Simulation summary

Task: estimate the DFT-PBEsol result for YZrPd2Sb2 (P-3m1).
Answer: c33 96.58 GPa, c44 38.36 GPa, Poisson's ratio (Voigt–Reuss–Hill average) 0.343, polycrystalline longitudinal sound velocity 4.202 km/s, polycrystalline shear wave velocity 2.056 km/s and Debye temperature derived from elastic moduli 251.0 K

Task: estimate the DFT-PBEsol result for Zr2PtPdAl2 (No. 187).
Answer: c33 165.4 GPa, c44 35.37 GPa, Drude ħω_p (rms average over x, y and z) 5.086 eV, unscreened plasma energy in the basal plane 3.336 eV, intraband plasma frequency ω_p (E ∥ c) 7.440 eV and ⟨ρλ⟩ (orientational average) 10.72 10⁻¹⁶ Ω m²

Task: estimate the DFT-PBEsol result for RbAgPbF6 (No. 149).
Answer: c33 18.72 GPa, c44 9.44 GPa, Poisson's ratio (Voigt–Reuss–Hill average) 0.355, polycrystalline longitudinal sound velocity 2.531 km/s, polycrystalline shear wave velocity 1.201 km/s and Debye temperature derived from elastic moduli 146.9 K

Q: What does DFT-PBEsol give for Cu3In2Te2 (No. 166)?
A: The c33 is 87.36 GPa, the c44 is 30.38 GPa, the Poisson's ratio (Voigt–Reuss–Hill average) is 0.266, the polycrystalline longitudinal sound velocity is 2.965 km/s, the polycrystalline shear wave velocity is 1.675 km/s and the Debye temperature derived from elastic moduli is 201.4 K.

Task: estimate the DFT-PBEsol result for Ag2ZnSiTe4 (No. 82).
Answer: c33 62.41 GPa, c44 24.46 GPa, frequency of the highest optical mode at Γ in the computed cell 331.3 cm-1, Poisson's ratio (Voigt–Reuss–Hill average) 0.341, polycrystalline longitudinal sound velocity 3.569 km/s and polycrystalline shear wave velocity 1.752 km/s

Task: estimate the DFT-PBEsol result for Nb5CN4 (No. 187).
Answer: c33 809.2 GPa, c44 195.0 GPa, Poisson's ratio (Voigt–Reuss–Hill average) 0.246, polycrystalline longitudinal sound velocity 8.496 km/s, polycrystalline shear wave velocity 4.933 km/s and Debye temperature derived from elastic moduli 738.0 K

Task: estimate the rVV10 result for ordered YOBr0.5I0.5 (No. 99).
Answer: c33 32.53 GPa, c44 13.56 GPa and Poisson's ratio (Voigt–Reuss–Hill average) 0.236

Task: estimate the DFT-HSE06 result for CrCdInF6 (No. 149).
Answer: c33 27.67 GPa, c44 7.68 GPa, max. atomic spin moment m_s 2.591 μB, Poisson's ratio (Voigt–Reuss–Hill average) 0.358, polycrystalline longitudinal sound velocity 3.301 km/s and polycrystalline shear wave velocity 1.552 km/s

Q: What does DFT-HSE06 give for Mg4CuGa (No. 97)?
A: The c33 is 82.55 GPa, the c44 is 29.48 GPa and the Poisson's ratio (Voigt–Reuss–Hill average) is 0.329.

Q: What does DFT-PBEsol give for Ba3Li2Zn (P4/mmm)?
A: The c33 is 18.07 GPa, the c44 is 12.01 GPa, the Drude ħω_p (rms average over x, y and z) is 2.988 eV, the unscreened plasma energy in the basal plane is 3.046 eV, the intraband plasma frequency ω_p (E ∥ c) is 2.870 eV and the ⟨ρλ⟩ (orientational average) is 18.20 10⁻¹⁶ Ω m².

Task: estimate the DFT-PBEsol result for LaSc2In3 (No. 123).
Answer: c33 90.38 GPa, c44 56.33 GPa and Poisson's ratio (Voigt–Reuss–Hill average) 0.316

Q: What does DFT (LDA) give for Cu2GeCl6 (No. 148)?
A: The c33 is 39.29 GPa, the c44 is 9.65 GPa and the Poisson's ratio (Voigt–Reuss–Hill average) is 0.297.

Task: estimate the rVV10 result for ordered HfSe1.5S0.5 (No. 164).
Answer: c33 42.09 GPa, c44 10.55 GPa, frequency of the highest optical mode at Γ in the computed cell 275.3 cm-1, mixing enthalpy with respect to P-3m1 HfS2 and P-3m1 HfSe2 3.076 meV per atom and Poisson's ratio (Voigt–Reuss–Hill average) 0.234

Q: What does DFT-PBEsol give for CuAl4InO8 (No. 160)?
A: The c33 is 375.2 GPa, the c44 is 63.95 GPa, the Poisson's ratio (Voigt–Reuss–Hill average) is 0.306, the polycrystalline longitudinal sound velocity is 7.668 km/s, the polycrystalline shear wave velocity is 4.050 km/s and the Debye temperature derived from elastic moduli is 626.0 K.

Q: What does rVV10 give for ordered WReS3.5Se0.5 (No. 156)?
A: The c33 is 57.39 GPa, the c44 is 14.63 GPa and the Poisson's ratio (Voigt–Reuss–Hill average) is 0.252.

Q: What does DFT-HSE06 give for Ti3TaIn2 (No. 164)?
A: The c33 is 239.5 GPa, the c44 is 65.35 GPa, the Poisson's ratio (Voigt–Reuss–Hill average) is 0.310, the polycrystalline longitudinal sound velocity is 4.960 km/s, the polycrystalline shear wave velocity is 2.602 km/s and the Debye temperature derived from elastic moduli is 329.5 K.

Q: What does DFT-HSE06 give for ScHfN (P-6m2)?
A: The c33 is 249.9 GPa, the c44 is 57.02 GPa, the Poisson's ratio (Voigt–Reuss–Hill average) is 0.233, the polycrystalline longitudinal sound velocity is 5.499 km/s, the polycrystalline shear wave velocity is 3.243 km/s and the Debye temperature derived from elastic moduli is 429.4 K.

Q: What does DFT-HSE06 give for Ta2WB6 (No. 166)?
A: The c33 is 428.7 GPa, the c44 is 198.7 GPa, the Poisson's ratio (Voigt–Reuss–Hill average) is 0.238, the polycrystalline longitudinal sound velocity is 6.831 km/s, the polycrystalline shear wave velocity is 4.007 km/s and the Debye temperature derived from elastic moduli is 636.5 K.

Q: What does DFT-PBEsol give for ordered Ga0.5Al0.5As0.5Sb0.5 (No. 156)?
A: The c33 is 128.2 GPa, the c44 is 26.90 GPa, the Poisson's ratio (Voigt–Reuss–Hill average) is 0.264, the estimated Vickers hardness (empirical correlation) is 5.144 GPa, the polycrystalline longitudinal sound velocity is 4.733 km/s and the polycrystalline shear wave velocity is 2.680 km/s.

Task: estimate the DFT-PBEsol result for MgCoNi2C (No. 123).
Answer: c33 435.0 GPa, c44 82.31 GPa, Drude ħω_p (rms average over x, y and z) 3.190 eV, unscreened plasma energy in the basal plane 2.870 eV, intraband plasma frequency ω_p (E ∥ c) 3.749 eV and ⟨ρλ⟩ (orientational average) 12.84 10⁻¹⁶ Ω m²

Task: estimate the DFT-PBEsol result for YPdAg4 (No. 160).
Answer: c33 179.8 GPa, c44 41.82 GPa, Poisson's ratio (Voigt–Reuss–Hill average) 0.339, polycrystalline longitudinal sound velocity 4.232 km/s, polycrystalline shear wave velocity 2.090 km/s and Debye temperature derived from elastic moduli 264.9 K

Task: estimate the BLYP result for Ca2AuO2Br (R-3m).
Answer: c33 104.2 GPa, c44 16.21 GPa, Poisson's ratio (Voigt–Reuss–Hill average) 0.327, polycrystalline longitudinal sound velocity 4.114 km/s, polycrystalline shear wave velocity 2.084 km/s and Debye temperature derived from elastic moduli 251.4 K

Q: What does DFT-PBEsol give for Ti3CuAl2 (P3m1)?
A: The c33 is 220.8 GPa, the c44 is 49.80 GPa and the Poisson's ratio (Voigt–Reuss–Hill average) is 0.393.

Task: estimate the DFT-PBEsol result for BaPtTe (No. 109).
Answer: c33 136.3 GPa, c44 17.95 GPa, Poisson's ratio (Voigt–Reuss–Hill average) 0.340, polycrystalline longitudinal sound velocity 3.350 km/s, polycrystalline shear wave velocity 1.648 km/s and Debye temperature derived from elastic moduli 181.2 K